The C–La complex (C$_{\mathrm{O}}$–La$_{\mathrm{Al}}$) in alpha-aluminum(III) oxide (space group R$\bar{3}$c, No. 167) (charge 0, atom: C with 1 O at 1.71 Å, 3 Al at 1.90 to 1.98 Å and 1 La at 2.19 Å, part of the defect) was studied in r2SCAN ΔSCF (remark: such values missed their lab check), where its initial-state C 1s binding-energy shift with respect to the C_Al defect with charge +1 equals -8.60 eV.

The Si–O complex (Si$_{\mathrm{C}}$–O$_{\mathrm{i}}$) in 4H-carborundum (4H host, h site of the C sublattice, -1 charge state, spin-1/2, near-Cs symmetry) was studied in PBEsol on HSE06 geometries (remark: this charge is never the stable one), where its N↑ − N↓ summed over all C atoms equals 0.24 electrons, its N↑ − N↓ summed over all O atoms equals 0.12 electrons and its N↑ − N↓ summed over all Si atoms equals 0.64 electrons.

Within optB88-vdW//rev-vdW-DF2, the reaction Al(CH3)3* → Al(CH3)2* + CH3* on Al-terminated Al3Ti(110) precovered with 17.9 Ti per nm² (1.4 nm² cell) (remark: the same calculation in rev-vdW-DF2 missed its lab check on clean surfaces' barriers; the surface itself rearranges; the program warned about an electronic state; an adsorbed state may be short-lived; it may split as it lands; no saddle was found on the path) is found to have a barrier along the proposed path, relative to the adsorbed reactant of 0.10 eV.

the reaction (CH3)2NNH2* → CH3N(CH2)NH2* + H* on Ir(111) precovered with 1.9 hfac per nm² (1.61 nm² cell, hfac: hexafluoroacetylacetonate) was studied in rev-vdW-DF2, where its carbon-hydrogen distance in the activated complex (bond being broken) equals 1.42 Å, its magnitude of the imaginary frequency at the transition state in the rigid-slab approximation equals 737 cm⁻¹, its transition-state net Bader charge of the adsorbate equals 0.47 e and its E$_{ZPE}$(TS) − E$_{ZPE}$(IS) equals -0.15 eV.

Within DD-r2SCAN, a substitutional P impurity at the O site (P$_{\mathrm{O}}$) in beta-gallium sesquioxide (space group C2/m, No. 12) (oxygen site having 3 gallium neighbours, mean distance 1.91 Å, excess of spin-up over spin-down worth 1 μB at charge 0 and 0 μB at charge -1) (remark: one charge is never the lowest (negative U); such values missed their lab check) is found to have an E$_{rel}$ (q = 0, from the q = -1 geometry) of 1.18 eV, a S (q = 0, from the q = -1 geometry) of 37, an effective vibrational quantum ħΩ at charge 0 along the generalized coordinate Q between charge states 0 and -1 of 26 meV, an E$_{rel}$ (q = -1, from the q = 0 geometry) of 1.20 eV, a S (q = -1, from the q = 0 geometry) of 36 and an effective vibrational quantum ħΩ at charge -1 along the generalized coordinate Q between charge states 0 and -1 of 28 meV.

Within HISS + one-dimensional multiphonon theory with HSE06 coupling, a substitutional Ti impurity at the La site (Ti$_{\mathrm{La}}$) in A-type lanthanum sesquioxide (M$_{tot}$ = 1 μ_B at q = +2, M$_{tot}$ = 0 μ_B at q = +1) (remark: the host also self-traps holes; such values missed their lab check badly, and real capture can be far faster) is found to have a hole trapping cross-section at 300 K, direct multiphonon mechanism, trap charge +1 before capture of 9.2e-17 cm².

the reaction Ru(CH2CHCHCH2)(PhEt)* → Ru(PhEt)* + CH2CHCHCH2* on Ru(10-15) precovered with 5.9 NH per nm² (1.69 nm² cell, PhEt: ethylbenzene) was studied in harmonic transition-state theory on r2SCAN+rVV10//rev-vdW-DF2 (remark: the same calculation in rev-vdW-DF2 missed its lab check on clean surfaces' barriers; the layer rearranges into a higher form than its reference, and a lower one may exist; the search may have missed a lower arrangement of the layer; may be too fast, as any rise to the separated fragments isn't counted), where its lg(k$_{fwd}$/s⁻¹) at 200 °C equals 7.9, its lg(k$_{fwd}$/s⁻¹) at 300 °C equals 8.8, its lg(k$_{fwd}$/s⁻¹) at 400 °C equals 9.5 and its base-10 logarithm of the reaction probability per incident gas molecule at 300 °C, if not blocked by the layer equals 0.0.

A Zn atom (bonded to 4 O at 1.88 to 2.14 Å) in amorphous indium gallium zinc oxide with an atomic ratio of In:Ga:Zn = 2:1:3 (quenched, defect-free, sample ID 3) was studied in r2SCAN (remark: such values missed their lab check; a learned potential made the glass), where its nuclear quadrupole coupling constant C_Q of ⁶⁷Zn equals -29.0 MHz and its EFG tensor asymmetry equals 0.52.

a SnSSe monolayer on a GaSe monolayer in AbbA CbA stacking, with SnSSe ordered Se-Sn-S from the bottom (anion positions in capital letters, lowest plane first, strained to remove the lattice mismatch) was studied in rev-vdW-DF2 with spin-orbit coupling (remark: not checked against measurements), where its theoretical energy gap equals 0.6 eV.

Cl_Se + V_Se (same atomic plane) in a free-standing 2H-MoSe$_2$ ML was studied in r2SCAN+rVV10 (remark: not checked against measurements), where its E$_{bind}$ (neutral pair from neutral constituents, energy cost of separating the pair) equals 0.55 eV.

Within PBEsol, rock salt GaN with Zn on 12.5% of the cation sites and W on 4.17% of the cation sites (stress-free, one quasi-random Ga40Zn6W2N48 cell) (remark: the same calculation in r2SCAN+rVV10 missed its lab check) is found to have an energy referenced to the wurtzite polymorph of 708.1 meV per formula unit.

Within ωB97M-V/C-PCM//B3LYP-D4, aqueous HF-assisted peracetic acid oxidation of the Si-Si bond of Si(SiH$_3$)$_2$F-SiH$_3$, a cluster model for silicon (3 extra waters included explicitly, relative to the preassociated etchant at 1 M, multistep oxidation path) (remark: this method missed its lab check) is found to have a G(reactant complex) − G(separated reactants) at 25 °C of 24.7 kJ mol⁻¹, a Gibbs free energy of the intermediate (adduct) relative to the separated reactants at 25 °C of 57.0 kJ mol⁻¹, a G$_{rel}$ of TS2 (Si–O formation, Si–Si and O–O scission, 3 × H transfer, 25 °C, zero at isolated reactants) of 99.7 kJ mol⁻¹ and a Gibbs free energy change from the separated reactants to the product complex at 25 °C of -498.8 kJ mol⁻¹.

An O atom (neighbours Zn at 1.94 Å (which has 4 O), Zn at 1.95 Å (4 O), In at 2.11 Å (5 O); 3.9 Å from the defect) at an O vacancy (charge 0; the missing O was bonded to 1 In and 3 Zn; nearest metals Zn at 1.6 Å, Zn at 2.1 Å, Zn at 2.3 Å, In at 2.6 Å and Zn at 3.3 Å) in amorphous In-Zn oxide (In:Zn = 1:5) was studied in LAK on r2SCAN geometries (remark: such values missed their lab check; a learned potential made the glass), where its NQCC C_Q for ¹⁷O equals -3.55 MHz and its EFG tensor asymmetry equals 0.69.

An O atom (bonded to 3 In and 1 Zn; 3.62 Å from the defect) at an O vacancy with one H 3.1 Å away (charge -1; as H on metal; the missing O was bonded to 3 In; the metals nearest to the vacant site are In at 1.5 Å, In at 2.1 Å, In at 2.4 Å, Zn at 2.4 Å and In at 3.6 Å) in amorphous In-Zn-O with In:Zn = 2:1 was studied in r2SCAN (remark: such values missed their lab check; a learned potential made the glass; it may ionize in a larger cell; metals trap two of the electrons, and in HSE06 such forms are almost never as stable as charge +1; includes a lasting rearrangement of the glass), where its NQCC C_Q for ¹⁷O equals 2.88 MHz and its EFG tensor asymmetry equals 0.66.

Within RPBE//r2SCAN+rVV10, the reaction Zr(CH3CN)2* + 4 F* → ZrF4(CH3CN)2(g) at the added Zr atom (originally bonded to 6 F) on β-ZrF$_4$(100) plus one ZrF$_4$ formula unit (cell area 1.54 nm²) (remark: not checked against measurements) is found to have an E$_{des}$ of the etch product of 0.06 eV.

Ga on Hf's site next to N on O's site in HfZrO4 (space group Pc) (polar orthorhombic phase, Hf and Zr in alternate (001) planes, charge -1, spin 1/2, on the O site with 2 Hf and 1 Zr at a mean 2.11 Å, about C1 symmetry, nucleus: Hf with 6 O at 2.03 to 2.29 Å and 1 N at 2.22 Å, 2.22 Å from the atom with the most spin) was studied in DD-PBE0 on HSE06 geometries (remark: this charge is never the stable one), where its net spin within the atom's Voronoi cell equals -0.007 electrons.